Calculated properties

Sr2Ag3Sn (space group No. 8) by r²SCAN => C11 64.1 GPa, C12 28.3 GPa, C13 31.0 GPa, C22 98.0 GPa, C23 30.5 GPa, C33 72.3 GPa
La2MgPd3Ge4 (space group No. 115) by r²SCAN => C11 158 GPa, C12 56.6 GPa, C13 85.6 GPa, C33 141 GPa, C44 54.4 GPa, C66 35.4 GPa
Sr2LaZn2As4 (space group No. 12) by r2SCAN+rVV10 => C11 120 GPa, C12 30.0 GPa, C13 26.2 GPa, C22 110 GPa, C23 47.3 GPa, C33 83.9 GPa
Ni3OF5 (space group No. 1) by r2SCAN+U => C45 0.2 GPa, C46 0.1 GPa, C56 25.1 GPa